Crystal & Space group & Functional & Excess of the least direct gap over the band gap by HSE06 with spin-orbit coupling [eV] & Narrowing of HSE06's band gap by spin-orbit coupling [eV] \\
\hline
SrZn$_2$Sb$_2$ & P$\bar{3}$m1, trigonal & HSE06 with spin-orbit coupling & 0.01 & 0.26 \\
Cu$_2$In$_2$TeS$_3$ & C2, monoclinic & HSE06 with spin-orbit coupling & 0.00 & 0.06 \\